{"formula": "hydroxyl-covered (1̄11) face of monoclinic-phase HfO₂ with 2.3 singly coordinated and 2.3 bridging OH species per nm²", "case": "reaction O-H* + MoCl5 → O-MoCl4* + HCl at a full inhibitor layer of (dimethylamino)trimethylsilane (bound by SiMe3(NMe2) + H* → SiC3H9* + C2H7N; 3.1 per nm²), less one molecule per cell,, 1.31 nm² cell, gas at 10 Pa", "xc": "transition-state theory on r²SCAN+rVV10", "remark": "not checked against measurements; from a constrained structure, not a true saddle; the reference layer relaxed to a lower form; with estimated vibrations", "log10(r_net / s⁻¹) per site at 250 °C, competing reactions neglected": 4.1, "log10(r_net / s⁻¹) per site at 400 °C, competing reactions neglected": 3.9, "log10(r_net / s⁻¹) per site at 550 °C, competing reactions neglected": 3.6}